Computed values

Zr4AuIn3(110) surface [P4/mmm], slab thickness = 4.4 Å by r²SCAN -> work function 3.95 eV
Sb4SSeTe4, neutral Sb vacancy (site 4 of 4) in a sheet, cell size N_atoms = 20 by HSE (remark: doubtful) -> work function 5.39 eV
CaLa4N4 [I4/m], (100) surface, 8.2 Å film by r²SCAN -> work function 1.94 eV
IrRhAl4, (010) thin film, ~7 Å thick, indexed on the ordered crystal's axes, outermost Al replaced by Ni by HISS (remark: doubtful) -> work function 4.18 eV
Ta3Mo(100) surface [Pmma], slab thickness = 4.6 Å by vdW-DF-cx -> work function 4.23 eV
Hf2Zr2VSe10 [C2/m], nanosheet, 2 layers thick by rVV10 -> work function 5.69 eV
PtIn5(110) surface [I4/mcm], slab thickness = 7.0 Å by vdW-DF-C09 -> work function 3.93 eV
Fe3Ir, (100) thin film, film thickness ca. 8 Å, {0001} surface in the underlying hexagonal setting, Mn substitution at the outermost Fe positions by r²SCAN (remark: doubtful) -> work function 4.80 eV
CoPt3Ni3, (010) thin film, ~7 Å thick, indexed on the ordered crystal's axes, outermost Pt replaced by Ru by r²SCAN -> work function 4.89 eV
indium antimonide-IV(110) surface [Cmcm], slab thickness = 4.3 Å by LDA (remark: doubtful: the cells may differ in a second way, such as a distortion that only some of them made, so their differences needn't come from the stated change) -> work function 4.83 eV [experimental value: InSb (F-43m): work function = 4.75 eV (single crystal, (110) face, n-type)]
CaMg4Au2(001) surface [P42/mnm], slab thickness = 8.9 Å by v2-sregTM -> work function 3.60 eV
Co3Ni [I4/mmm], (100) surface, 3.5 Å film by HSE (remark: doubtful) -> work function 4.24 eV
BaNiZnAs2 [I-4m2], (100) surface, 6.1 Å film by GGA-PBEsol -> work function 3.76 eV
LaRh2Si2N(100) surface [I4/mmm], slab thickness = 4.0 Å by WC (remark: doubtful) -> work function 3.91 eV
CoNiInSb(001) surface [P21], slab thickness = 15.3 Å by r2SCAN+rVV10 -> work function 4.20 eV
In5Sn6 [C2/m], (110) surface, 16.2 Å film by r²SCAN -> work function 4.21 eV
Fe7Co2(10-10) surface [P-3m1], slab thickness = 10.3 Å by HSE03 -> work function 4.24 eV
Sr2FeTaO6, (010) thin film, ~11 Å thick, outermost O replaced by S by GGA-PBEsol -> work function 5.54 eV
La3As2S(11-20) surface [P-3m1], slab thickness = 12.8 Å by r²SCAN -> work function 2.73 eV
Sc4PdIn3(110) surface [P4/mmm], slab thickness = 11.6 Å by r²SCAN -> work function 3.81 eV
palladium sulfide(101) surface [P42/mmc], slab thickness = 15.1 Å by LDA -> work function 5.80 eV
Co2Pt2NiAl(110) surface [P4mm], slab thickness = 3.8 Å by r²SCAN -> work function 4.94 eV
TiCu2Al(10-10) surface [P63/mmc], slab thickness = 7.1 Å by r²SCAN -> work function 4.01 eV
Sc3CuZn3Si2(10-10) surface [P-62m], slab thickness = 16.6 Å by r2SCAN+D3(BJ) -> work function 3.44 eV